Simulation summary

compound & symmetry & case & theory & remark & net spin magnetic moment per cell [μB] & maximum atom-resolved spin moment [μB] \\
\hline
RuTe2 & Pa-3 & neutral Ru-on-Te antisite, 24-atom cell & DFT-r2SCAN & - & 2 & 1.266 \\
GaBSb$_2$ & P$\bar{4}$m2 & neutral B self-interstitial (B$_{i}$), 64-atom cell & r2SCAN+D3(BJ) & doubtful: the moment doesn't fit the electron count, so bands are partly filled on this k-mesh & 0.838 & 0.068 \\
Zn$_4$SnSiO$_8$ & F$\bar{4}$3m & P substituting for O (P$_{O}$) (1-fold site), 1 in 32 & r2SCAN+rVV10 & - & 1 & 0.263 \\
ferroelectric LiNbO3 & R3c & W substituting for Nb, 1 in 8 & DFT-PBE & doubtful & 0.333 & 0.174 \\